Task: estimate the RPBE result for Au diffusion along the coincident-site Ir(111)/SiO2(0001) heterointerface (O-terminated α-quartz SiO2) (13:4 heterointerface supercell, azimuthal angle 13.9°, misfit strain of -0.4% and -0.4% accommodated in SiO2) (remark: the same calculation in r2SCAN missed its lab check; an idealized interface).
Answer: migration barrier of the Au_Ir–V_Ir complex in the [-101] direction 2.98 eV and migration barrier of the Au_Ir–V_Ir complex in the [1-21] direction 2.98 eV